Computed values

We ran GGA-PBEsol on CsY₂CAs (space group P4mm) and found that its minimum optical phonon frequency ω_min at the Γ point (imaginary modes negative) is 43.11 cm-1.
When a freestanding sheet of PbO (+1% uniaxial strain along the shortest lattice vector) is calculated with GGA-PBEsol, the minimum optical phonon frequency ω_min at the Γ point (imaginary modes negative) is 52.40 cm-1.
We ran EAM (force field) on CoCu₃ (space group R-3m) and found that its minimum optical phonon frequency ω_min at the Γ point (imaginary modes negative) is 77.95 cm-1.
We ran PET-OMat-S (machine-learned potential) on a freestanding sheet of InTe and found that its minimum optical phonon frequency ω_min at the Γ point (imaginary modes negative) is 30.45 cm-1.
We ran EAM (force field) on Ti₃Mo₃Cu₇ (space group R3m) and found that its minimum optical phonon frequency ω_min at the Γ point (imaginary modes negative) is 74.88 cm-1.
We ran PET-OMAD-S (machine-learned potential) on BiSc₃N₄ (space group C2/m) and found that its minimum optical phonon frequency ω_min at the Γ point (imaginary modes negative) is 87.63 cm-1.
We ran PET-OMat-S (machine-learned potential) on CdHgSSe (space group P3m1) (+1.5% uniaxial strain along [11-20]) and found that its minimum optical phonon frequency ω_min at the Γ point (imaginary modes negative) is 31.35 cm-1.
We ran MACE-MPA-0 (machine-learned potential) on Sr₂LaTaAs₄ (space group C2/m) and found that its minimum optical phonon frequency ω_min at the Γ point (imaginary modes negative) is 24.22 cm-1.
When BeCd₃O₄ (space group Cm) is calculated with MACE-MPA-0 (machine-learned potential), the minimum optical phonon frequency ω_min at the Γ point (imaginary modes negative) is -291.2 cm-1.
We ran GGA-PBEsol on CO2 (space group P3221) (at 5 GPa) and found that its minimum optical phonon frequency ω_min at the Γ point (imaginary modes negative) is 206.3 cm-1 and its direction-averaged optical dielectric constant is 3.493.
When Na₂FBr (space group R-3m) is calculated with GGA-PBEsol, the minimum optical phonon frequency ω_min at the Γ point (imaginary modes negative) is 95.06 cm-1 and the direction-averaged optical dielectric constant is 2.586.
When rock-salt ZnO (space group Fm-3m) (-1% uniaxial strain along [110]) is calculated with rigid-ion Morse (force field), the minimum optical phonon frequency ω_min at the Γ point (imaginary modes negative) is 318.4 cm-1.
When SiCO4 (space group C2) is calculated with MACE-MPA-0+D3(BJ) (machine-learned potential), the minimum optical phonon frequency ω_min at the Γ point (imaginary modes negative) is -55.34 cm-1.
When NiCu₃ (space group Pm-3m) is calculated with PET-OMAD-S (machine-learned potential), the minimum optical phonon frequency ω_min at the Γ point (imaginary modes negative) is 177.4 cm-1.
When LiCuH₂ (space group R-3m) (initialized in the C2/m phase) is calculated with MACE-MPA-0 (machine-learned potential), the minimum optical phonon frequency ω_min at the Γ point (imaginary modes negative) is 208.7 cm-1.
When ordered Hf₀.₅Ti₀.₅N (space group P4/mmm) (-0.8% [110] uniaxial strain) is calculated with GGA-PBEsol, the minimum optical phonon frequency ω_min at the Γ point (imaginary modes negative) is 205.3 cm-1.
When Sc₂Y₂AlN₅ (space group R3m) is calculated with PET-OMAD-S+D3(BJ) (machine-learned potential), the minimum optical phonon frequency ω_min at the Γ point (imaginary modes negative) is 108.0 cm-1.
When SbGaAlN₃ (space group Cc) is calculated with SevenNet-0+D3(BJ) (machine-learned potential), the minimum optical phonon frequency ω_min at the Γ point (imaginary modes negative) is 104.5 cm-1.
When ScAl₅N₆ (space group C2/m) (-1% [010] uniaxial strain) is calculated with GGA-PBEsol, the minimum optical phonon frequency ω_min at the Γ point (imaginary modes negative) is 252.2 cm-1, the direction-averaged optical dielectric constant is 6.065 and the direction-averaged n(0) is 2.463.
When a freestanding sheet of ordered WSe₁.₅S₀.₅ is calculated with Stillinger-Weber (force field), the minimum optical phonon frequency ω_min at the Γ point (imaginary modes negative) is 119.8 cm-1.
When HfNiSi (space group F-43m) is calculated with LAK, the minimum optical phonon frequency ω_min at the Γ point (imaginary modes negative) is 240.1 cm-1.
We ran PET-MAD-S 1.6 (machine-learned potential) on Ge₂Pb₉C (space group P3m1) and found that its minimum optical phonon frequency ω_min at the Γ point (imaginary modes negative) is 12.82 cm-1.
When K₂CdSe₂O₆ (space group R-3m) is calculated with GGA-PBE, the minimum optical phonon frequency ω_min at the Γ point (imaginary modes negative) is -51.45 cm-1, the direction-averaged optical dielectric constant is 3.151, the direction-averaged n(0) is 1.775 and the refractive index difference ne − no is -0.216.
We ran PET-OMat-S (machine-learned potential) on CuPt-ordered In₀.₅Ga₀.₅Sb (+2% [11-20] uniaxial strain) and found that its minimum optical phonon frequency ω_min at the Γ point (imaginary modes negative) is 30.29 cm-1.